Formula & Symmetry & Functional & Plasma frequency of the conduction electrons [eV] \\
\hline
BePtSi & No. 62 & r2SCAN, from the optical spectrum & 4.43 \\